According to r²SCAN, La3Pt8Ga intermetallic in R3m has an EFG tensor eigenvalue Vzz for Ga of -5.68 ×10²¹ V/m², an asymmetry parameter of the electric field gradient at Ga of 0.00, an absolute value of eQV_zz/h at the gallium nucleus of 23.5 MHz and a maximum gallium nuclear quadrupole resonance (NQR) frequency of 11.7 MHz.

At the r2SCAN+rVV10 level, Zr2InBi2 intermetallic in P4/mbm shows an unscreened Drude plasma frequency ħω_p of 2.61 eV, a minimum unscreened plasma energy over polarizations of 2.42 eV, a position of the lowest plasmon resonance of 14.97 eV, a solar absorptance of an opaque sample of 47 %, a T_vis of a 10 nm film of 22 % and a hyperbolic window width of 0.00 eV.

According to r²SCAN, Sc3Te in P4/mmm has an EFG tensor eigenvalue Vzz for Te of 15.1 ×10²¹ V/m² and an asymmetry parameter of the electric field gradient at Te of 0.00.

At the r2SCAN+rVV10 level, Y3RhTe in P21/m shows a Fermi-level DOS projected onto Y 4d orbitals (per eV per Y atom) of 0.81, a Fermi-level DOS projected onto Rh 4d orbitals (per eV per Rh atom) of 0.18, a Fermi-level DOS projected onto Te 5s orbitals (per eV per Te atom) of 0.017 and a Fermi-level DOS projected onto Te 5p orbitals (per eV per Te atom) of 0.090.

At the r²SCAN level, La4ScMg intermetallic in P4/mmm shows an elastic tensor component C11 of 49.5 GPa, an elastic tensor component C12 of 6.4 GPa, an elastic tensor component C13 of 25.1 GPa, an elastic tensor component C33 of 37.6 GPa, an elastic tensor component C44 of 33.4 GPa and an elastic tensor component C66 of 21.4 GPa.

At the r2SCAN+rVV10 level, La4SbSe2S in Imma shows an unscreened plasma frequency of 3.03 eV, a vF,rms of 4.57 ×10⁵ m/s, a ρλ of 26.3 ×10⁻¹⁶ Ω m², a lowest plasma frequency ωp of 2.95 eV, a maximum plasma frequency of 3.09 eV and a resistivity–mean free path product along the best axis of 24.7 ×10⁻¹⁶ Ω m².

According to r²SCAN, calcium rhodium indium boride (Ca2Rh5InB2) in P4/mbm has an average interband dielectric loss factor ε″ over the 800–2500 nm band of 29.

According to r²SCAN, sodium rhodium fluoride (Na2RhF8) in C2/m has a density-of-states mass of conduction electrons of 29 mₑ, a conduction band effective density of states Nc at 300 K of 3.9e+21 per cm³, a spacing of the two lowest conduction bands in the spin channel of the CBM of 0.00 eV, a valence band DOS mass of 28 mₑ, an effective density of states in the valence band at 300 K of 3.6e+21 per cm³ and an E(VB) − E(VB−1) in the spin channel of the valence-band maximum of 0.29 eV.

At the r²SCAN level, indium antimonide (In5Sb) in Amm2 shows an electronic density of states N(EF) with SO coupling of 0.37 per eV per atom.

According to r²SCAN, ScHfIr intermetallic in Pnma has a shear modulus of elasticity of 38.3 GPa, a Young's modulus of elasticity of 104 GPa, a Poisson's ratio of 0.36, a mass density of 11.5 g/cm³, a bulk modulus under hydrostatic loading of 126 GPa and a universal anisotropy of 0.20.

At the r²SCAN level, palladium copper gallium arsenide (Pd4CuGaAs) in P4/mmm shows an absolute value of eQV_zz/h at the gallium nucleus of 10.8 MHz, a maximum gallium nuclear quadrupole resonance (NQR) frequency of 5.42 MHz, an EFG tensor eigenvalue Vzz for As of 1.66 ×10²¹ V/m², an asymmetry parameter of the electric field gradient at As of 0.00, an absolute value of eQV_zz/h at the arsenic nucleus of 12.5 MHz and a maximum arsenic nuclear quadrupole resonance (NQR) frequency of 6.24 MHz.

According to r²SCAN, CaPdZn2Ga intermetallic in Imm2 has an EFG tensor eigenvalue Vzz for Ca of 0.31 ×10²¹ V/m², an asymmetry parameter of the electric field gradient at Ca of 0.55, an absolute value of eQV_zz/h at the calcium nucleus of 0.308 MHz, a maximum calcium nuclear quadrupole resonance (NQR) frequency of 0.064 MHz, an EFG tensor eigenvalue Vzz for Pd of 3.54 ×10²¹ V/m² and an asymmetry parameter of the electric field gradient at Pd of 0.20.

At the r²SCAN level, Cu2Au8Zn intermetallic in C2/m shows an interband imaginary permittivity ε″ at 3 eV of 7.4 and an interband imaginary permittivity ε″ at 5 eV of 4.7.

At the r²SCAN level, Mg2GeSe4 in Pnma shows an electron band mass of 0.50 mₑ.

According to r²SCAN, TiNbSbO6 in P-1 has an E(VB) − E(VB−1) of 0.36 eV.

At the r2SCAN+rVV10 level, rubidium barium neptunium telluride (Rb3Ba2NpTe6) in C2/m shows a Np 5f-band center vs. VBM (occupied states) of -0.90 eV, a Te 5s electron count per atom (filled states) of 1.8, a Te 5s-band center vs. VBM (occupied states) of -9.43 eV, a Te 5p electron count per atom (filled states) of 4.9 and a Te 5p-band center vs. VBM (occupied states) of -1.03 eV.